With r2SCAN+rVV10, we obtain for Au1 Bi4 Rh1 (space group #123) a number of 4d electrons per rhodium atom in filled states of 8.5, an occupied Rh 4d band centre relative to E$_{F}$ of -2.35 eV, a number of 5d electrons per gold atom in filled states of 9.6, an occupied Au 5d band centre relative to E$_{F}$ of -4.95 eV, a number of 6s electrons per bismuth atom in filled states of 1.9 and an occupied Bi 6s band centre relative to E$_{F}$ of -10.92 eV.
Calculations on CH$_{5}$B$_{9}$Br$_{5}$Cs (space group #129) with r2SCAN+rVV10 yield a number of 5p electrons per cesium atom in filled states of 6.0, a cesium 5p band centre (filled states only, valence band top at zero) of -6.99 eV, a number of 2p electrons per boron atom in filled states of 2.3, a number of 2p electrons per carbon atom in filled states of 3.3, a number of 1s electrons per hydrogen atom in filled states of 0.9 and a hydrogen 1s band centre (filled states only, valence band top at zero) of -3.78 eV.